Calculations on Zr2CuH2 (space group I4/mmm) with r2SCAN yield a heat of formation of -0.40 eV/atom. With r2SCAN, we obtain for AgRuF7 (space group C2/c) a calculated lowest direct bandgap of 0.85 eV. Calculations on MoCsSe2 (space group Immm) with r2SCAN yield a maximum local magnetic moment of 0.57 Bohr magnetons, a magnetisation μ0M of 0.00 T, a spin polarization ratio at the Fermi energy (absolute value) of 0.0 % and a magnetic energy difference ΔE = E_other − EFM (lowest-energy other order) of -10 meV per magnetic atom. With r2SCAN, we obtain for Al2ZnSrSi (space group I4mm) a heat of formation of -0.35 eV/atom.